thermal ALD of RhSi on Si-terminated MnP-type RhSi(011) (b < a < c) using Rh(CH2CHCH2)3 followed by SiH3Cl (doses: 10 Pa for 2 s then 100 Pa for 10 s, with 5 s purges) was studied in a mean-field microkinetic model on rev-vdW-DF2 (worse than guessing on published processes) (remark: this model missed its lab check; growth from the precursor alone may be false; the precursor already loosens a ligand as it lands; the model has no sink for the precursor's carbon, so any that stays limits growth; some by-products' volatility is assumed; self-limited growth; the deposit may be partly another silicide or the metal; more of the metal goes into another compound than into the film), where its net Rh GPC at 200 °C equals 3.3 atoms/nm² and its net Si GPC at 200 °C equals 4.4 atoms/nm².

thermal ALD of Rh on Rh(111) from [RhCl(CO)2]2, then (CH3)3CNH2 (doses: 10 Pa for 2 s then 100 Pa for 10 s, with 5 s purges) was studied in a mean-field microkinetic model on rev-vdW-DF2 (worse than guessing on published processes) (remark: this model missed its lab check; the model has no sink for the precursor's carbon, so any that stays limits growth; by-products leave only because the model's crowding weakens their binding; unlimited, CVD-like growth from an endless supply of gas, with solid C favoured), where its net Rh GPC at 400 °C equals 91 atoms/nm².